Computed values

La2SiC (P21/m) was studied in r2SCAN meta-GGA, where its G equals 27 GPa and its E-modulus equals 70 GPa.
KPd4Pt4Si8 (P4) was studied in r2SCAN meta-GGA, where its G equals 48 GPa and its E-modulus equals 127 GPa.
Within r2SCAN meta-GGA, P2Rh2Y (I4/mmm) is found to have a G of 81 GPa and an E-modulus of 211 GPa.
Within r2SCAN+D3, IPtSb (Pmmn) is found to have a G of 19 GPa and an E-modulus of 48 GPa.
ordered Cs0.75Li0.25Si (Pnma) was studied in r2SCAN meta-GGA, where its G equals 5 GPa and its E-modulus equals 15 GPa.
Nb2S9Ti4 (P-3m1) was studied in r2SCAN+rVV10, where its G equals 34 GPa and its E-modulus equals 85 GPa.
Ac2SnO (Cmcm) was studied in r2SCAN meta-GGA, where its G equals 30 GPa and its E-modulus equals 77 GPa.
Within r2SCAN+rVV10, PSeSi (P2_1) is found to have a G of 19 GPa and an E-modulus of 45 GPa.
Co3Ge3KLa (P4/nmm) was studied in r2SCAN+rVV10, where its G equals 30 GPa and its E-modulus equals 73 GPa.
CsNdSe2 (P6_3/mmc) was studied in r2SCAN+rVV10, where its G equals 22 GPa and its E-modulus equals 55 GPa.
Within r2SCAN meta-GGA, Fe3Si6Y2 (P-3m1) is found to have a G of 63 GPa and an E-modulus of 162 GPa.
Ir2Pt6V (P-31m) was studied in r2SCAN meta-GGA, where its G equals 106 GPa and its E-modulus equals 281 GPa.
dolomite-type B2MnO6Sn was studied in r2SCAN+U, where its G equals 73 GPa and its E-modulus equals 189 GPa.
Co6ZnGa5 (P-3m1) was studied in r2SCAN meta-GGA, where its G equals 97 GPa and its E-modulus equals 244 GPa.
Within r2SCAN+rVV10, ReTe2 (P-1) is found to have a G of 26 GPa and an E-modulus of 65 GPa.
AgPd11ScSm12Sn11 (Amm2) was studied in r2SCAN meta-GGA, where its G equals 41 GPa and its E-modulus equals 108 GPa.
Within r2SCAN meta-GGA, O9Si4Sr (Pbcm) is found to have a G of 34 GPa and an E-modulus of 82 GPa.
CoGa2La5 (Pbam) was studied in r2SCAN meta-GGA, where its G equals 16 GPa and its E-modulus equals 42 GPa.
Al5Pd3 (R-3m) was studied in r2SCAN meta-GGA, where its G equals 48 GPa and its E-modulus equals 129 GPa.
Al2Ni2Si (P-3m1) was studied in r2SCAN meta-GGA, where its G equals 104 GPa and its E-modulus equals 258 GPa.
Within r2SCAN meta-GGA, NaCl-type GeTh is found to have a G of 48 GPa and an E-modulus of 123 GPa.
Within r2SCAN meta-GGA, Cu3Ga3Hf7Ir7Li3Sb4 (R3) is found to have a G of 57.2 GPa and an E-modulus of 152 GPa.
Au4RbY2 (I4/mmm) was studied in r2SCAN meta-GGA, where its G equals 22 GPa and its E-modulus equals 57 GPa.
Within r2SCAN+U, FeMg4O5 (I4/m) is found to have a G of 118 GPa and an E-modulus of 286 GPa.